At the DFT-PBEsol level, Ti2PbBaO6 in Amm2 (at 5 GPa) shows a calculated lowest direct band-gap energy E_dir of 2.161 eV.
According to hybrid DFT (HSE06), In3La3Se2S4 in P1 has a calculated lowest direct band-gap energy E_dir of 1.645 eV.
At the TASK level, Mg4CsSbAs2 in P4/mmm (+2% biaxial strain in the (100) plane) shows a calculated lowest direct band-gap energy E_dir of 2.172 eV.
Experimentally, Mg2SiO4 (forsterite, Pnma) at ambient pressure has a band gap of 8.8 eV (298 K, approximate value). According to r²SCANh, beta-dimagnesium silicate (at 10 GPa) has a calculated lowest direct band-gap energy E_dir of 6.859 eV and a median photon energy of the optical transitions of 15.04 eV.
At the DFT (r2SCAN) level, Ca3SrGe4O12 in Pm shows a calculated lowest direct band-gap energy E_dir of 2.528 eV.
At the PBE0 level, Nb2La2PbO9 in I4/mmm shows a calculated lowest direct band-gap energy E_dir of 4.088 eV.
At the DFT-PBEsol level, CoRbS2 in R-3m shows a calculated lowest direct band-gap energy E_dir of 0.826 eV.
At the DFT (r2SCAN) level, PdNa2O3 in C2/m shows a calculated lowest direct band-gap energy E_dir of 1.559 eV.
At the SCAN0 level, HgCdMg4S6 in P2/m shows a calculated lowest direct band-gap energy E_dir of 2.973 eV.
At the MN15 level, TlAsP2Se6 in P21 (on the lattice of TlAsP2S6) shows a calculated lowest direct band-gap energy E_dir of 2.850 eV.
At the DFT-PBEsol level, Pb5Se4Te in I4/m shows a calculated lowest direct band-gap energy E_dir of 0.228 eV.
At the LAK level, Na2SiAsP in Ima2 shows a calculated lowest direct band-gap energy E_dir of 1.622 eV.
According to HSE12s, Pt2Te2Se3S5 in P1 has a calculated lowest direct band-gap energy E_dir of 0.824 eV.
Experimentally, Cu2SrO2 (I41/amd) has an optical gap of 3.3 eV (tetragonal, direct, approximate). According to GLLB-SC, Cu2SrO2 in I41/amd has a calculated lowest direct band-gap energy E_dir of 3.383 eV.
According to DFT (LDA), W2Mo2S5Te3 in P3m1 (remark: doubtful: the gap is so narrow that the bands may be crossed or inverted) has a calculated lowest direct band-gap energy E_dir of 0.708 eV.
At the HSE03 level, Mo2S2SeTe in P3m1 (-3% biaxial strain in the (0001) plane, other dimensions held) shows a calculated lowest direct band-gap energy E_dir of 1.565 eV.
At the HSEsol level, SnPb3S2Se2 in Pmm2 shows a calculated lowest direct band-gap energy E_dir of 0.291 eV.
According to hybrid DFT (HSE06), Mg7S5Se2 in R-3m (-2.4% biaxial strain in the (0001) plane, other dimensions held) has a calculated lowest direct band-gap energy E_dir of 3.929 eV, a strain energy of 13.26 meV per atom and an average of the two in-plane principal stresses (tension taken as positive) of -5.070 GPa.
According to hybrid DFT (HSE06), In4GeP2Te in I-42m has a calculated lowest direct band-gap energy E_dir of 0.579 eV and a harmonic mean of the directional hole effective masses of 0.110 m0.
According to HSEsol, LiYBr4 in P2/m (+2% uniaxial strain along [010], other dimensions held) has a calculated lowest direct band-gap energy E_dir of 4.290 eV.
At the GW (G0W0@PBEsol) level, In4SiS4 in Cc shows a calculated lowest direct band-gap energy E_dir of 0.928 eV.
According to hybrid DFT (HSE06), PdSiSe3 in C2/m (+1% uniaxial strain along [100]) has a calculated lowest direct band-gap energy E_dir of 2.120 eV.
According to mBJ, RbCsH2Cl4 in I422 (at 1.5 GPa) has a calculated lowest direct band-gap energy E_dir of 7.891 eV.
According to HSE06+D3, C6H9BrN2S2 in C2/c has a calculated lowest direct band-gap energy E_dir of 3.432 eV.